compound	symmetry	case	functional	remark	result	lab value
BeAl$_2$SnN$_4$ (011) surface	Pmc2$_1$	-	DFT-r2SCAN	may be polar	specific surface energy 2.28 J m⁻²	-
YHf$_2$ (30$\bar{3}$1) surface	P6/mmm	-	DFT-r2SCAN	-	workfunction 3.17 eV	-
ZrS2	P21/m	-	r2SCAN+rVV10	-	ρ$_{calc}$ 4.36 g cm⁻³; E$_{compound}$ − E$_{competing}$ phases 312 meV/atom; atomization energy per atom 5.53 eV atom⁻¹; N(E$_F$) 0.29 per eV per atom	ZrS2 (P-3m1): cohesive energy = 5.98 eV per atom (heats of formation); ZrS2 (phase not stated): density = 3.87 g/cm³ (hexagonal)
Ba$_2$O (110) surface	Ibam	-	r2SCAN+rVV10	-	specific surface energy 0.25 J m⁻²	-
Mg2RhSi	P63/mmc	(0001) surface	learned potential, on a structure that it relaxed and DFT didn't	-	CO adsorption energy from a machine learning potential (structure relaxed with that potential, not DFT) -0.39 eV	-
K$_3$Rh$_9$In$_3$Sn$_8$	R$\bar{3}$m	-	r2SCAN+rVV10	-	ρ$_{calc}$ 7.20 g cm⁻³; E$_{compound}$ − E$_{competing}$ phases 106 meV/atom; atomization energy per atom 4.32 eV atom⁻¹; N(E$_F$) 0.48 per eV per atom	-
Ir$_3$B	P6$_3$/mmc	-	DFT-r2SCAN	-	enthalpy of formation -0.10 eV atom⁻¹	-
Bi12RhTa2ReO28	P1	-	DFT-HSE06	-	enthalpy of formation -1.45 eV atom⁻¹	-